transition-state theory on optB88-vdW//r2SCAN+rVV10 run on bare (110) face of molybdenum, diethylzinc adsorbed on a full inhibitor layer of butanethiol (bound by BuSH → C4H9S* + ½ H2; 5.9 per nm²), lateral cell area 1.54 nm², under 10 Pa of gas (remark: not checked against measurements; with estimated vibrations) finished: log10 of the equilibrium fractional coverage of the molecular (non-dissociated) precursor state at 250 °C, ignoring its reactions = -8.7
transition-state theory on rev-vdW-DF2//r2SCAN+rVV10 run on amorphous SiO2 with 4.1 OH per nm², reaction Co(CO)3(NO) → Co(CO)2(NO)* + CO, 1.45 nm² cell, gas at 10 Pa (remark: this method missed its lab check on sticking probabilities; one patch of a glass that a learned potential made; the slab has a lower form) finished: log10 of the site-normalised net rate (s⁻¹) at 150 °C, parallel reactions not considered = -10.8, log10 of the site-normalised net rate (s⁻¹) at 250 °C, parallel reactions not considered = -8.6, log10 of the site-normalised net rate (s⁻¹) at 350 °C, parallel reactions not considered = -7.1, log10 of the site-normalised net rate (s⁻¹) at 450 °C, parallel reactions not considered = -6.0
transition-state theory on ωB97M-V//r2SCAN+rVV10 run on non-crystalline HfO2 with 6.7 surface OH groups per square nanometer, reaction [C8H17S]* + Hf(NMe2)4 → NMe2* + [C8H17S]Hf(NMe2)3 (Hf(NMe2)4 = tetrakis(dimethylamido)hafnium) at a full inhibitor layer of 1-octanethiol (bound by OctSH + OH* → C8H17S* + H2O; 4.2 per nm²), lateral cell area 1.19 nm², under 10 Pa of gas (remark: not checked against measurements; a higher saddle may lie on the way; from a constrained structure, not a true saddle; one patch of a glass that a learned potential made; with estimated vibrations) finished: Arrhenius activation energy of the reaction from the adsorbed state at 250 °C = 2.49 eV, decadic logarithm of the rate coefficient in s⁻¹ for reaction out of the adsorbed state at 250 °C = -16.5, log10 of the reactive sticking coefficient at 250 °C = -29.8
rev-vdW-DF2//r2SCAN+rVV10 run on bare (110) face of tungsten, reaction AlEt3 → AlEt2* + Et* (AlEt3 = triethylaluminium) at a full inhibitor layer of aniline (bound by aniline → C6H6N* + ½ H2; 2.7 per nm²), less one molecule per cell,, 1.48 nm² surface unit cell (remark: not checked against measurements) finished: transition-state energy referenced to the reactants at infinite separation = -1.39 eV, activation barrier from the adsorbed state = 0.32 eV, transition-state destabilization by the inhibitor (positive if raised), inhibited minus uninhibited surface at their respective best sites = 0.87 eV, adsorbed-product state energy with respect to the isolated reactants = -1.87 eV
RPBE//r2SCAN+rVV10 run on bare Cu(110), reaction C4H9S* → C4H9* + S* at a full inhibitor layer of butanethiol (bound by BuSH → C4H9S* + ½ H2; 5.6 per nm²), 1.08 nm² cell (remark: r2SCAN+rVV10 missed its lab check on layers' densities and losses; a surface atom is also pulled from its site; other bonds change too; the products may lie far above their lowest places) finished: reaction energy before product desorption = 0.49 eV
RPBE//r2SCAN+rVV10 run on bare TiN(100), reaction ZrCp(NMe2)3 → C11H22N3Zr* + H* (by C-H scission, with the H going to the surface's N; ZrCp(NMe2)3 = (cyclopentadienyl)tris(dimethylamido)zirconium), 1.16 nm² cell (remark: r2SCAN+rVV10 missed its lab check on barriers; crowded by its periodic images) finished: activation barrier from the adsorbed state = 1.36 eV, transition-state energy referenced to the reactants at infinite separation = 2.80 eV
HSE06-D3(BJ)//r2SCAN+rVV10 run on amorphous MoO3 with an OH density of 4.1 nm⁻², as a model of native Mo oxide, reaction O-[C5H5N]* + MoO2Cl2 → O-MoOCl2(O[C5H5N])* at a full inhibitor layer of pyridine (bound by pyridine → C5H4N* + H*; 2.0 per nm²), less one molecule per cell,, 1.46 nm² surface unit cell (remark: not checked against measurements; one patch of a glass that a learned potential made) finished: adsorbed-product state energy with respect to the isolated reactants = 0.15 eV
transition-state theory on optB88-vdW//r2SCAN+rVV10 run on bare Ru(0001), reaction C11H19O2* + H2O → Hthd + OH* at a full inhibitor layer of 2,2,6,6-tetramethyl-3,5-heptanedione (enol) (bound by Hthd → C11H19O2* + ½ H2; 1.9 per nm²), 1.57 nm² cell, gas at 10 Pa (remark: r2SCAN+rVV10 missed its lab check on layers' densities and losses; the loss may only thin the layer; the reference surface relaxed to a lower form) finished: log10 of the site-normalised net rate (s⁻¹) at 150 °C, parallel reactions not considered = 1.1, log10 of the site-normalised net rate (s⁻¹) at 250 °C, parallel reactions not considered = 3.7, log10 of the site-normalised net rate (s⁻¹) at 350 °C, parallel reactions not considered = 4.3, log10 of the site-normalised net rate (s⁻¹) at 450 °C, parallel reactions not considered = 4.5
transition-state theory on r2SCAN+rVV10 run on Si(100)-2×1 fully covered by H–Si–Si–OH dimers with the same orientation along the row, reaction Si-H* + MoCl5 → Si-Cl* + MoHCl4, lateral cell area 1.18 nm², under 10 Pa of gas (remark: this method missed its lab check on sticking probabilities; a lower path may exist; a lower, reacted state exists; includes a surface proton's move; with estimated vibrations) finished: log10 of the site-normalised net rate (s⁻¹) at 150 °C, parallel reactions not considered = -0.2, log10 of the site-normalised net rate (s⁻¹) at 250 °C, parallel reactions not considered = 2.6, log10 of the site-normalised net rate (s⁻¹) at 350 °C, parallel reactions not considered = 2.8, log10 of the site-normalised net rate (s⁻¹) at 450 °C, parallel reactions not considered = 2.4
transition-state theory on r2SCAN+rVV10 run on W native oxide, modeled as a-WO3 with 4.1 OH/nm², reaction O-H* + MoCl5 → O-MoCl4* + HCl at a full inhibitor layer of ethanol (bound by EtOH + OH* → C2H5O* + H2O; 3.4 per nm²), lateral cell area 1.46 nm², under 10 Pa of gas (remark: not checked against measurements; a surface atom is drawn up, over an unknown barrier; from a constrained structure, not a true saddle; one patch of a glass that a learned potential made; the products lie above the transition state; with estimated vibrations) finished: Arrhenius activation energy of the reaction from the adsorbed state at 400 °C = 0.61 eV, lg(A/s⁻¹) for the forward reaction of the adsorbed reactant, T = 400 °C = 13.2, decadic logarithm of the rate coefficient in s⁻¹ for reaction out of the adsorbed state at 400 °C = 8.6, log10 of the reactive sticking coefficient at 400 °C = -2.1
ωB97M-V//r2SCAN+rVV10 run on β-Si3N4(0001) covered with Cl (6.0 nm⁻²) and NH (6.0 nm⁻²), reaction Cl* + Hf(NEtMe)4 → NEtMe* + HfCl(NEtMe)3 (Hf(NEtMe)4 = tetrakis(ethylmethylamido)hafnium), 1.50 nm² surface unit cell (remark: r2SCAN+rVV10 missed its lab check on barriers) finished: activation barrier from the adsorbed state = 2.36 eV, transition-state energy referenced to the reactants at infinite separation = 1.58 eV
transition-state theory on rev-vdW-DF2//r2SCAN+rVV10 (no better than guessing on published processes) run on Si0.5Ge0.5(100)-(2×1), with one H on each dimer atom versus amorphous HfO2 with 6.7 OH per nm², initial uptake of MoO2Cl2 with no inhibitor, precursor at 10 Pa (remark: this method missed its lab check on sticking probabilities; first steps on ideal surfaces, not a film's selectivity; one patch of a glass that a learned potential made; the limits are for a further step that takes 1 s or no time; this approach missed its lab check on selectivity) finished: lower bound on log10 of the ratio of the uptake rate on H-terminated SiGe to that on HfO2 at 250 °C = -9.9, lower bound on log10 of the ratio of the uptake rate on H-terminated SiGe to that on HfO2 at 400 °C = -9.1, lower bound on log10 of the ratio of the uptake rate on H-terminated SiGe to that on HfO2 at 550 °C = -7.7, upper limit of log10(uptake rate on H-terminated SiGe / uptake rate on HfO2) at 250 °C = -7.3, upper limit of log10(uptake rate on H-terminated SiGe / uptake rate on HfO2) at 400 °C = -6.5, upper limit of log10(uptake rate on H-terminated SiGe / uptake rate on HfO2) at 550 °C = -5.7